DFT results

[MoO(C<sub>2</sub>O<sub>4</sub>)(OH)(H<sub>2</sub>O)<sub>2</sub>](aq) (distorted octahedral, doublet, ligand bound by 2 carboxyl O; ligand, in any protonation state: oxalate) was studied in B3LYP-D4/C-PCM with no outer waters, where its shortest bond length from Mo to the ligand's carboxyl O equals 2.018 Å, its longest bond length from Mo to the ligand's carboxyl O equals 2.063 Å, its bond length from Mo to oxo equals 1.673 Å, its bond length from Mo to hydroxide equals 1.920 Å, its shortest bond length from Mo to water equals 2.153 Å and its longest bond length from Mo to water equals 2.366 Å.